Q: What does an optimally tuned hybrid (PBE-based) give for RbGaO2 [I-42d]?
A: The tuned percentage of short-range HF exchange is 27.5 % and the Wannier function spread (tuning orbital) is 2.74 Å².

Q: What does an optimally tuned hybrid (PBE-based) give for Cu3K3Se2S [Cmcm]?
A: The tuned percentage of short-range HF exchange is 39.9 % and the Wannier function spread (tuning orbital) is 2.49 Å².